An O atom (bonded to 1 In and 2 Ga; 2.79 Å from the defect) at interstitial H (charge -1; as H on metal; nearest metals Ga at 1.5 Å, Ga at 2.8 Å, Zn at 3.0 Å, Ga at 3.1 Å and Zn at 3.7 Å) in reduced-density amorphous InGaZnO₄ (ρ = 5.24 g cm⁻³) was studied in LAK on r2SCAN geometries (remark: such values missed their lab check; a learned potential made the glass; usually not the lowest form at this charge; the sign means little, as η is near 1), where its ¹⁷O quadrupole coupling C_Q (eQV_zz/h) equals -4.49 MHz.